According to PET-OMat-S (machine-learned potential), Sc2IrAl (P4/mmm) has a lowest optical phonon frequency at Γ (imaginary shown as negative) of 131.4 cm-1.
According to PET-OMat-S (machine-learned potential), MnAsSe (P21/c) has a lowest optical phonon frequency at Γ (imaginary shown as negative) of 85.63 cm-1.
At the rVV10 level, Cu2HfSe3 (P2_1/m) shows a lowest optical phonon frequency at Γ (imaginary shown as negative) of 39.69 cm-1.
At the MEAM (force field) level, V4Pd5 (I4/mmm) shows a lowest optical phonon frequency at Γ (imaginary shown as negative) of 127.5 cm-1.
According to DFT-PBEsol, RhAu4 (I4/m) has a lowest optical phonon frequency at Γ (imaginary shown as negative) of 84.77 cm-1.
According to DFT-PBEsol, AuAg2Sn (I-4m2) has a lowest optical phonon frequency at Γ (imaginary shown as negative) of 80.03 cm-1.
According to DFT-PBEsol, MgYAu4Zn2 (R-3m) has a lowest optical phonon frequency at Γ (imaginary shown as negative) of 54.40 cm-1.
At the DFT-PBEsol level, Sr4AuGa (P4/mmm) shows a lowest optical phonon frequency at Γ (imaginary shown as negative) of 27.99 cm-1.
At the PET-MAD-S 1.6 (machine-learned potential) level, TiTa2Ge2 (P4/mbm) shows a lowest optical phonon frequency at Γ (imaginary shown as negative) of 96.95 cm-1.
At the PET-MAD-S 1.6+D3(BJ) (machine-learned potential) level, CsMgTlTe2 (C2/m) shows a lowest optical phonon frequency at Γ (imaginary shown as negative) of 25.68 cm-1.
At the DFT-PBEsol level, Y6In2N (Fm-3m) shows a lowest optical phonon frequency at Γ (imaginary shown as negative) of 60.46 cm-1.
According to MACE-MPA-0 (machine-learned potential), VHfNbC3 (P3m1) has a lowest optical phonon frequency at Γ (imaginary shown as negative) of 123.0 cm-1.
According to EAM (force field), PtAg5 (P-62m) has a lowest optical phonon frequency at Γ (imaginary shown as negative) of 66.50 cm-1.
At the DFT-PBEsol level, Ti6CoCu5 (C2/m) shows a lowest optical phonon frequency at Γ (imaginary shown as negative) of -66.41 cm-1.
At the rVV10 level, YCuMnTe3 (Cmcm) shows a lowest optical phonon frequency at Γ (imaginary shown as negative) of 35.37 cm-1.
At the DFT-PBEsol level, ScHfN (P3m1) shows a lowest optical phonon frequency at Γ (imaginary shown as negative) of 175.0 cm-1.
At the rVV10 level, CoTeI (Pmmn) shows a lowest optical phonon frequency at Γ (imaginary shown as negative) of 51.34 cm-1.
According to PET-MAD-S 1.6 (machine-learned potential), FrLiHgSe2 (I-4m2) has a lowest optical phonon frequency at Γ (imaginary shown as negative) of 38.38 cm-1.
At the SevenNet-l3i5 (machine-learned potential) level, Cs2OsCl5Br (I4mm) shows a lowest optical phonon frequency at Γ (imaginary shown as negative) of 34.97 cm-1.
According to DFT-PBEsol, LaPtGeSi (P2_1/m) (remark: doubtful: it relaxed to a cell whose proportions differ from the given one's by over 8%) has a lowest optical phonon frequency at Γ (imaginary shown as negative) of 65.30 cm-1.
According to DFT-PBEsol, LiRhS2 (P-3m1) has a lowest optical phonon frequency at Γ (imaginary shown as negative) of 191.9 cm-1.
At the MACE-MPA-0 (machine-learned potential) level, TiTaO4 (P21/c) shows a lowest optical phonon frequency at Γ (imaginary shown as negative) of 43.71 cm-1.
According to DFT-PBEsol, In2V2O7 (C2/m) has a lowest optical phonon frequency at Γ (imaginary shown as negative) of 117.0 cm-1.
According to PET-OMAD-S (machine-learned potential), CaPtGe (P2_1/c) has a lowest optical phonon frequency at Γ (imaginary shown as negative) of 42.56 cm-1.